First-principles data

Calculations on the (3 1 0) surface plane of N4 Sc4 Ti1 (I4/m) with DFT (r2SCAN) yield a surface energy σ of 1.46 J/m2.
Calculations on the (0 0 1) surface plane of Ag2 Bi1 Ca5 (I4/mcm) with DFT (r2SCAN) yield a surface energy σ of 0.54 J/m2.
With r2SCAN+rVV10, we obtain for the (1 1 2) surface plane of Ba4 Bi5 Sn2 (P2/m) a surface energy σ of 0.52 J/m2.
Calculations on the (213̄0) surface plane of Fe2 Zn1 (P3̄m1) with r2SCAN+rVV10 yield a surface energy σ of 2.33 J/m2.
Calculations on the (211) surface of Ag3ZrTe4 (P-43m) with DFT (r2SCAN) yield a surface energy σ of 0.39 J/m2.
Calculations on the (120) surface of SrRuO3 (Pnma) with DFT (r2SCAN) yield a surface energy σ of 1.47 J/m2.
Calculations on the (001) surface of DyRh2Si2 (P4/nmm) with DFT (r2SCAN) yield a surface energy σ of 1.77 J/m2.
Calculations on the (112) surface of LiTlCdSe3 (Cm) with r2SCAN+rVV10 yield a surface energy σ of 0.49 J/m2.
Calculations on the (0 0 1) surface plane of O6 Os1 Sr2 Ta1 (C2/m) with DFT (r2SCAN) yield a surface energy σ of 1.39 J/m2.
With DFT (r2SCAN), we obtain for the (0 0 1) surface plane of ditellurium pentoxide (P2₁) a surface energy σ of 0.54 J/m2.
Calculations on the (2 2 1) surface plane of Ni4 P2 Sc1 (P4₂/mnm) (non-spin-polarized) with DFT (r2SCAN) yield a surface energy σ of 1.78 J/m2.
With DFT (r2SCAN), we obtain for the (111) surface of ZnCo2S4 (Fd-3m) (no spin) a surface energy σ of 1.19 J/m2.
Calculations on the (213̄0) surface plane of barium nickelate (P6₃cm) (non-spin-polarized) with DFT (r2SCAN) yield a surface energy σ of 0.87 J/m2.
With r2SCAN+rVV10, we obtain for the (1 0 0) surface plane of Be2 Se3 Zn1 (Cmc2₁) a surface energy σ of 0.59 J/m2.
Calculations on the (1 0 0) surface plane of nickel germanate (Fd3̄m) with r2SCAN+U+rVV10 yield a surface energy σ of 1.95 J/m2.
With DFT (r2SCAN), we obtain for the (0 1 0) surface plane of Ba1 Ge6 N8 (Imm2) a surface energy σ of 1.70 J/m2.
Calculations on the (1 0 2) surface plane of As1 Cu3 Te4 (I4̄2m) with DFT (r2SCAN) yield a surface energy σ of 0.30 J/m2.
Calculations on the (011) surface of Pa2Pt (Fmmm) with DFT (r2SCAN) yield a surface energy σ of 1.73 J/m2.
With DFT (r2SCAN), we obtain for the (001) surface of CaCu2SiSeS3 (Cm) (remark: may be polar) a surface energy σ of 0.90 J/m2.
Calculations on the (1 0 0) surface plane of pyrochlore scandium pyrogermanate with DFT (r2SCAN) (remark: perhaps lowered by a distortion) yield a surface energy σ of 2.08 J/m2.
With DFT (r2SCAN), we obtain for the (1 0 0) surface plane of Ge1 Pd2 Y1 (Pnma) a surface energy σ of 1.44 J/m2.
Calculations on the (112̄0) surface plane of Li2 Pt1 (P6/mmm) with DFT (r2SCAN) yield a surface energy σ of 0.89 J/m2.
Calculations on the (213̄0) surface plane of Fe1 Sn2 Zr6 (P6̄2m) with DFT (r2SCAN) yield a surface energy σ of 1.62 J/m2.
Calculations on the (0 0 1) surface plane of Al6 O11 Sr2 (Pnnm) with r2SCAN+rVV10 yield a surface energy σ of 1.94 J/m2.